Computed values

With RPBE//rev-vdW-DF2, we obtain for the reaction Mo(CH2CHCH2)Cp(CO)2* + O* → Mo(CH2CHCH2)(CO)2* + cyclo[CH(O)CHCHCHCH]* on Mo(110) (remark: the saddle is only one stage's, and another may be higher; DFT didn't follow the whole path) an activation barrier with respect to the separately adsorbed reactants of 3.58 eV.